DFT results

Task: estimate the harmonic transition-state theory on rev-vdW-DF2 result for the reaction cyclo[C(CH2CH3)CH2CH2CH2CH2CH2]* → cyclo[C(CH2CH3)CH2CH2CH2CH2CH]* + H* on Mo(111) (remark: this method missed its lab check on barriers).
Answer: log10 of the forward rate constant in s⁻¹ at 200 °C 10.9, log10 of the forward rate constant in s⁻¹ at 300 °C 11.2, log10 of the forward rate constant in s⁻¹ at 400 °C 11.4 and log10 of the site-normalized backward rate constant in s⁻¹ at unit coverages, 300 °C 5.9

Q: What does harmonic transition-state theory on RPBE//rev-vdW-DF2 give for CH₃CHCHC* → CH₃CCHC* + H* on Ru(101̄1)?
A: The log10 of the forward rate constant in s⁻¹ at 200 °C is 8.5, the log10 of the forward rate constant in s⁻¹ at 300 °C is 9.3, the log10 of the forward rate constant in s⁻¹ at 400 °C is 9.9 and the log10 of the site-normalized backward rate constant in s⁻¹ at unit coverages, 300 °C is 7.3.